Calculated properties

crystal	symmetry	functional	result
CuRh2Ti3	#123	r2SCAN	states at the Fermi level per eV per atom of its element (Ti 3d) 0.91; states at the Fermi level per eV per atom of its element (Rh 4d) 0.61; states at the Fermi level per eV per atom of its element (Cu 3d) 0.087
Rh3RuLa2As4	#115	r2SCAN	states at the Fermi level per eV per atom of its element (La 5d) 0.51; states at the Fermi level per eV per atom of its element (La 4f) 0.086; states at the Fermi level per eV per atom of its element (Ru 4d) 0.67; states at the Fermi level per eV per atom of its element (Rh 4d) 0.34; states at the Fermi level per eV per atom of its element (As 4s) 0.029; states at the Fermi level per eV per atom of its element (As 4p) 0.24
Zn7Pt4Sr3	#12	r2SCAN	states at the Fermi level per eV per atom of its element (Sr 4d) 0.51; states at the Fermi level per eV per atom of its element (Pt 5d) 0.20; states at the Fermi level per eV per atom of its element (Zn 3d) 0.007
Al4Pd2YCa	#38	r2SCAN	states at the Fermi level per eV per atom of its element (Ca 3d) 0.38; states at the Fermi level per eV per atom of its element (Y 4d) 0.86; states at the Fermi level per eV per atom of its element (Pd 4d) 0.13; states at the Fermi level per eV per atom of its element (Al 3p) 0.42
Ti4AuSnC2	P-6m2	r2SCAN	states at the Fermi level per eV per atom of its element (Ti 3d) 0.99; states at the Fermi level per eV per atom of its element (Au 5d) 0.11; states at the Fermi level per eV per atom of its element (Sn 5s) 0.017; states at the Fermi level per eV per atom of its element (Sn 5p) 0.13; states at the Fermi level per eV per atom of its element (C 2p) 0.092
Ga8Ag3	#221	r2SCAN	states at the Fermi level per eV per atom of its element (Ag 4d) 0.064; states at the Fermi level per eV per atom of its element (Ga 4s) 0.069; states at the Fermi level per eV per atom of its element (Ga 4p) 0.32
Mg4Cu3Ag	P4/mmm	r2SCAN	states at the Fermi level per eV per atom of its element (Cu 3d) 0.054; states at the Fermi level per eV per atom of its element (Ag 4d) 0.027
Ir5Ga4Al	P4/mmm	r2SCAN	states at the Fermi level per eV per atom of its element (Ir 5d) 0.51; states at the Fermi level per eV per atom of its element (Ga 4s) 0.056; states at the Fermi level per eV per atom of its element (Ga 4p) 0.10; states at the Fermi level per eV per atom of its element (Al 3p) 0.075
GaCaBaGeN	#11	r2SCAN	states at the Fermi level per eV per atom of its element (N 2p) 0.007
ordered Ba0.5Ca0.5ZnGa	#164	r2SCAN	states at the Fermi level per eV per atom of its element (Ba 5d) 0.64; states at the Fermi level per eV per atom of its element (Ca 3d) 0.28; states at the Fermi level per eV per atom of its element (Zn 3d) 0.009; states at the Fermi level per eV per atom of its element (Ga 4s) 0.017; states at the Fermi level per eV per atom of its element (Ga 4p) 0.50
Ca2SrSi6	#12	r2SCAN	states at the Fermi level per eV per atom of its element (Sr 4d) 0.17; states at the Fermi level per eV per atom of its element (Ca 3d) 0.16; states at the Fermi level per eV per atom of its element (Si 3p) 0.10
Zr9Mo4O3	P63/mmc	r2SCAN	states at the Fermi level per eV per atom of its element (Zr 4d) 0.73; states at the Fermi level per eV per atom of its element (Mo 4d) 0.53; states at the Fermi level per eV per atom of its element (O 2p) 0.044
In2Mg3Sr	#12	r2SCAN	states at the Fermi level per eV per atom of its element (Sr 4d) 0.40; states at the Fermi level per eV per atom of its element (In 5s) 0.029; states at the Fermi level per eV per atom of its element (In 5p) 0.69
Cr3WV2	#65	r2SCAN	states at the Fermi level per eV per atom of its element (V 3d) 0.82; states at the Fermi level per eV per atom of its element (W 5d) 0.36; states at the Fermi level per eV per atom of its element (Cr 3d) 0.57
InRhCa2Ba	#123	r2SCAN	states at the Fermi level per eV per atom of its element (Ba 5d) 0.75; states at the Fermi level per eV per atom of its element (Ca 3d) 0.18; states at the Fermi level per eV per atom of its element (Rh 4d) 0.32; states at the Fermi level per eV per atom of its element (In 5s) 0.013; states at the Fermi level per eV per atom of its element (In 5p) 0.56
MoHf2B2	#71	r2SCAN	states at the Fermi level per eV per atom of its element (Hf 5d) 0.52; states at the Fermi level per eV per atom of its element (Mo 4d) 0.50; states at the Fermi level per eV per atom of its element (B 2p) 0.16